Computed values

When rhombohedral double perovskite Ba$_{2}$BiO$_{6}$Sb is calculated with HSE06, the highest Γ-point phonon frequency of the simulation cell is 700.8 cm-1.
We ran PBEsol on ordered Ba$_{0.5}$Sr$_{0.5}$O$_{2}$ (space group Cmmm, No. 65) and found that its highest Γ-point phonon frequency of the simulation cell is 930.6 cm-1.
We ran r2SCAN on CuO$_{8}$ScW$_{2}$ (space group C2/c, No. 15) and found that its highest Γ-point phonon frequency of the simulation cell is 873.6 cm-1.
When ordered ReSTe$_{0.25}$Se$_{0.75}$ (space group R3m, No. 160) is calculated with r2SCAN, the highest Γ-point phonon frequency of the simulation cell is 466.5 cm-1 and the mixing energy relative to ReSTe and ReSSe in the F$\bar{4}$3m structure is 9.036 meV/atom.
We ran PET-OMAD-S+D3(BJ) (machine-learned potential) on Hg$_{3}$K$_{3}$Rb$_{3}$SeTe$_{2}$ (space group Imm2, No. 44) and found that its highest Γ-point phonon frequency of the simulation cell is 132.5 cm-1 and its mixing energy relative to RbKHgTe and RbKHgSe in the F$\bar{4}$3m structure is -4.220 meV/atom.
We ran SevenNet-0 (machine-learned potential) on Be4SeO3 (space group P-43m) and found that its highest Γ-point phonon frequency of the simulation cell is 677.4 cm-1 and its mixing energy relative to BeSe and BeO in the F$\bar{4}$3m structure is 536.8 meV/atom.
We ran PBEsol on GaMnSi (space group P4/nmm, No. 129) and found that its highest Γ-point phonon frequency of the simulation cell is 461.1 cm-1.
When stannite-type CdCu$_{2}$SiTe$_{4}$ is calculated with HSE06, the highest Γ-point phonon frequency of the simulation cell is 367.4 cm-1.